* interstitial H near the interface between nitrided SiO2 and the polar faces of 4H-SiC, 1.9 Å into the a-SiO2 film from interface 1 (Si-polar 4H-SiC(0001) in contact with nitrided SiO2), 1-fold N-coordinated at charge +1, 1-fold Si-coordinated at charge -1: r2SCAN meta-GGA (remark: one site in one model; one charge is only metastable; the same calculation in HSE06 missed its lab check) E(+1/0) − EV in terms of the 4H-SiC valence band edge 3.17 eV